formula & system & theory & remark & initial-state O 1s binding-energy shift (relative to its element's mean in the defect-free film) [eV] & initial-state O 1s binding-energy shift (relative to the same atom without the defect) [eV] \\
\hline
amorphous indium gallium oxide with an atomic In:Ga ratio of 3:1 & O atom (bonded to 3 In; 3.47 Å from the defect) at interstitial H (charge +1; as a hydroxyl; nearest metals In at 2.6 Å, In at 2.7 Å, In at 2.8 Å, Ga at 2.9 Å and In at 3.5 Å) & DFT-r2SCAN & not checked against measurements; a learned potential made the glass; without the cell's charged background, about 0.2 eV higher per unit of positive charge; with the core hole its sign may differ & -0.22 & 0.06 \\
non-crystalline In–Ga–Zn oxide with [In]:[Ga]:[Zn] = 3:1:2 & O atom (bonded to 1 In, 1 Ga and 2 Zn; 2.91 Å from the defect) at an O vacancy holding two H (charge +2; as one H on metal and a hydroxyl; the missing O was bonded to 2 In and 1 Ga; nearest metals Ga at 1.8 Å, In at 2.2 Å, In at 2.4 Å, Ga at 3.4 Å and Zn at 3.5 Å) & DFT-r2SCAN & not checked against measurements; a learned potential made the glass; without the cell's charged background, about 0.2 eV higher per unit of positive charge; with the core hole its sign may differ & 1.34 & 0.39 \\
non-crystalline In–Ga–Zn oxide with [In]:[Ga]:[Zn] = 3:1:1 & O atom (bonded to 3 In and 1 Ga; 2.05 Å from the defect) at an O vacancy holding two H (charge +2; as one H on metal and a hydroxyl; the missing O was bonded to 2 In and 2 Zn; nearest metals In at 2.0 Å, Zn at 2.2 Å, In at 2.4 Å, Zn at 2.7 Å and Zn at 3.1 Å) & DFT-r2SCAN & not checked against measurements; a learned potential made the glass; without the cell's charged background, about 0.2 eV higher per unit of positive charge; with the core hole its sign may differ & 0.51 & 0.23 \\
amorphous In-Ga-Zn oxide (In:Ga:Zn = 1:1:2) & O atom (bonded to 1 In, 1 Ga and 2 Zn; 2.93 Å from the defect) at an O vacancy (charge 0; the missing O was bonded to 1 In, 1 Ga and 2 Zn; nearest metals Zn at 1.8 Å, Ga at 2.1 Å, In at 2.5 Å, Zn at 2.6 Å and Zn at 2.9 Å) & DFT-r2SCAN & not checked against measurements; a learned potential made the glass; with the core hole its sign may differ & 0.02 & -0.06 \\
non-crystalline In–Ga–Zn oxide with [In]:[Ga]:[Zn] = 2:1:2 & O atom (of a hydroxyl; neighbours Ga at 2.02 Å (which has 5 O), Ga at 2.02 Å (5 O), Zn at 2.29 Å (5 O); H at 0.971 Å; 0.97 Å from the defect) at interstitial H (charge -1; as a hydroxyl; nearest metals Ga at 2.5 Å, Ga at 2.6 Å, Zn at 2.7 Å, Zn at 2.7 Å and Zn at 3.0 Å) & DFT-r2SCAN & not checked against measurements; a learned potential made the glass; it may ionize in a larger cell; metals trap two of the electrons, and in HSE06 such forms are almost never as stable as charge +1; includes a lasting rearrangement of the glass; without the cell's charged background, about 0.2 eV higher per unit of positive charge; with the core hole its sign may differ & 0.49 & 0.80 \\
non-crystalline In–Ga–Zn oxide with [In]:[Ga]:[Zn] = 4:2:3 & O atom (neighbours Ga at 1.94 Å (which has 4 O), In at 2.14 Å (5 O), In at 2.16 Å (6 O), In at 2.25 Å (6 O); 3.78 Å from the defect) at interstitial H (charge -1; as H on metal; nearest metals In at 1.9 Å, Ga at 2.0 Å, Ga at 2.1 Å, Ga at 2.8 Å and Zn at 3.4 Å) & DFT-r2SCAN & not checked against measurements; a learned potential made the glass; usually not the lowest form at this charge; without the cell's charged background, about 0.2 eV higher per unit of positive charge; with the core hole its sign may differ & -0.38 & -0.36 \\
non-crystalline In–Ga–Zn oxide with [In]:[Ga]:[Zn] = 5:1:3 & O atom (of a hydroxyl; neighbours Zn at 2.02 Å (which has 4 O), In at 2.30 Å (5 O), In at 2.55 Å (6 O); H at 0.975 Å; 0.97 Å from the defect) at interstitial H (charge -1; as a hydroxyl; nearest metals Zn at 2.6 Å, In at 2.6 Å, Zn at 3.0 Å, In at 3.0 Å and In at 3.2 Å) & DFT-r2SCAN & not checked against measurements; a learned potential made the glass; it may ionize in a larger cell; metals trap two of the electrons, and in HSE06 such forms are almost never as stable as charge +1; includes a lasting rearrangement of the glass; without the cell's charged background, about 0.2 eV higher per unit of positive charge; with the core hole its sign may differ & 0.11 & -0.09 \\
non-crystalline In–Ga–Zn oxide with [In]:[Ga]:[Zn] = 2:2:1 & O atom (bonded to 2 In and 1 Ga; 3.39 Å from the defect) at interstitial H (charge -1; as a hydroxyl; nearest metals Ga at 2.7 Å, Zn at 2.7 Å, In at 2.9 Å, In at 2.9 Å and In at 3.1 Å) & DFT-r2SCAN & not checked against measurements; a learned potential made the glass; metals trap two of the electrons, and in HSE06 such forms are almost never as stable as charge +1; without the cell's charged background, about 0.2 eV higher per unit of positive charge; with the core hole its sign may differ & -0.01 & 0.19 \\